crystal	symmetry	method	enthalpy of formation [eV atom⁻¹]
tetragonal InAlSb2	P-4m2, No. 115	DFT (r2SCAN)	-0.25
tetragonal Hg2GeSe4	I-4, No. 82	r²SCANh	-0.32
tetragonal Sc3Mg4Al	P4mm, No. 99	DFT (r2SCAN)	-0.14
triclinic LiGeTe2	P-1, No. 2	r²SCAN+rVV10	-0.48
cubic LiPd2Bi	Fm-3m, No. 225	DFT (r2SCAN)	-0.42
GaAl3As4	I-43m	DFT (r2SCAN)	-0.58
orthorhombic Mn6FeCo5	Immm, No. 71	DFT (r2SCAN)	-0.09
Ba2Cd(BO3)2	C2/m	DFT (r2SCAN)	-2.69
triclinic YBi7In8O24	P1, No. 1	r²SCANh	-1.67
trigonal InSiSe3	P-31m, No. 162	vdW-DF3-opt2	-0.47
Hf3NbO	Pm-3m	DFT (r2SCAN)	-1.08
cubic KBaBiWO6	F-43m, No. 216	DFT (r2SCAN)	-2.28